HSE06 run on CrVO4-type InPO4 (Cmcm), (111) surface, ending in half a plane of In over O, from the bulk band edges finished: ionization potential (IP) = 9.26 eV
HSE06 run on SrMg2N2 (10-10) (P-3m1), terminated by a half layer of Sr over MgN, from the bulk band edges finished: ionization potential (IP) = 2.47 eV